TiTaO4 (titanium tantalum oxide) (P21/c) by MACE-MPA-0 (machine-learned potential) -> Hill shear modulus 66.70 GPa, polycrystalline Young's modulus (Hill) 178.7 GPa, Poisson's ratio ν_H in the Hill approximation 0.339, longitudinal sound velocity v_l (polycrystalline) 6.203 km/s, polycrystalline transverse sound velocity 3.058 km/s, Debye temperature derived from elastic moduli 454.7 K
Co2AgNi intermetallic (P4/mmm) by MACE-MPA-0 (machine-learned potential) -> Hill shear modulus 72.20 GPa, polycrystalline Young's modulus (Hill) 189.0 GPa, elastic tensor component C11 217.2 GPa, elastic tensor component C12 154.9 GPa, elastic tensor component C13 128.7 GPa, elastic tensor component C33 226.8 GPa
Y2MoCo2 (Immm) by PET-OMat-S (machine-learned potential) -> Hill shear modulus 35.59 GPa, polycrystalline Young's modulus (Hill) 95.78 GPa, Poisson's ratio ν_H in the Hill approximation 0.345, longitudinal sound velocity v_l (polycrystalline) 4.666 km/s, polycrystalline transverse sound velocity 2.267 km/s, Debye temperature derived from elastic moduli 285.3 K
TaCo (R-3m) by PET-OMat-S (machine-learned potential) (remark: doubtful: the cell is unstable against strain in DFT) -> Hill shear modulus 22.12 GPa, polycrystalline Young's modulus (Hill) 63.72 GPa, Poisson's ratio ν_H in the Hill approximation 0.440, longitudinal sound velocity v_l (polycrystalline) 3.916 km/s, polycrystalline transverse sound velocity 1.279 km/s, Debye temperature derived from elastic moduli 176.8 K
WCo2Pt (P4/mmm) by SevenNet-0 (machine-learned potential) -> Hill shear modulus 84.97 GPa, polycrystalline Young's modulus (Hill) 231.7 GPa, elastic tensor component C11 378.5 GPa, elastic tensor component C12 225.4 GPa, elastic tensor component C13 243.6 GPa, elastic tensor component C33 359.0 GPa
In2GaP2As (Immm) by PET-OMat-S (machine-learned potential) -> Hill shear modulus 30.36 GPa, polycrystalline Young's modulus (Hill) 79.64 GPa, Poisson's ratio ν_H in the Hill approximation 0.311, longitudinal sound velocity v_l (polycrystalline) 4.349 km/s, polycrystalline transverse sound velocity 2.276 km/s, Debye temperature derived from elastic moduli 276.5 K
HfRuSi (hafnium ruthenium silicide) (Pnma) by PET-OMat-S (machine-learned potential) -> Hill shear modulus 85.56 GPa, polycrystalline Young's modulus (Hill) 223.4 GPa, Poisson's ratio ν_H in the Hill approximation 0.305, longitudinal sound velocity v_l (polycrystalline) 5.340 km/s, polycrystalline transverse sound velocity 2.827 km/s, Debye temperature derived from elastic moduli 374.1 K
IrAsTe (Pca21) by PET-MAD-S 1.6 (machine-learned potential) -> Hill shear modulus 80.11 GPa, polycrystalline Young's modulus (Hill) 200.3 GPa, Poisson's ratio ν_H in the Hill approximation 0.251, longitudinal sound velocity v_l (polycrystalline) 4.693 km/s, polycrystalline transverse sound velocity 2.708 km/s, Debye temperature derived from elastic moduli 329.7 K
TaCu intermetallic (Cmcm) by MACE-MPA-0 (machine-learned potential) (remark: doubtful: it relaxed to a cell whose proportions differ from the given one's by over 8%) -> Hill shear modulus 46.60 GPa, polycrystalline Young's modulus (Hill) 126.9 GPa, Poisson's ratio ν_H in the Hill approximation 0.362, longitudinal sound velocity v_l (polycrystalline) 4.004 km/s, polycrystalline transverse sound velocity 1.863 km/s, Debye temperature derived from elastic moduli 252.6 K
GeBiSe3 (R-3) by PET-OMAD-S+D3(BJ) (machine-learned potential) -> Hill shear modulus 18.64 GPa, polycrystalline Young's modulus (Hill) 47.94 GPa, elastic tensor component C11 69.91 GPa, elastic tensor component C12 23.75 GPa, elastic tensor component C13 25.00 GPa, elastic tensor component C33 51.31 GPa
Li2PtIn intermetallic (F-43m) by PET-OMat-S (machine-learned potential) -> Hill shear modulus 20.17 GPa, polycrystalline Young's modulus (Hill) 55.28 GPa, elastic tensor component C11 80.65 GPa, elastic tensor component C12 66.40 GPa, elastic tensor component C44 39.16 GPa, Poisson's ratio ν_H in the Hill approximation 0.370
NbMo11 intermetallic (Immm) by MACE-MPA-0 (machine-learned potential) -> Hill shear modulus 109.1 GPa, polycrystalline Young's modulus (Hill) 292.6 GPa, Poisson's ratio ν_H in the Hill approximation 0.342, longitudinal sound velocity v_l (polycrystalline) 6.729 km/s, polycrystalline transverse sound velocity 3.301 km/s, Debye temperature derived from elastic moduli 439.1 K